Calculations on Se_Si–N_i in c-silicon (charge +1, Cs symmetry, local vibrational mode: the 2nd highest of 3) with HSE06 at r2SCAN's lattice yield a harmonic frequency calculated in the 64-atom host supercell with one k-point of 701 cm^-1.

Calculations on the band of the rock of CH3 bonded to Si (the lower in wavenumber of 2 such; 2 modes per cell) on amorphous SiO2 with 4.1 Si-CH3 per nm² (A_cell = 1.5 nm²) with r2SCAN+rVV10 (remark: such values missed their lab check in r2SCAN+rVV10; one small patch, and a learned potential made the glass) yield an ω_harm (intensity-weighted mean) of 729 cm^-1 and a harmonic frequency ω of the deuterated analog (D for H) of 572 cm^-1.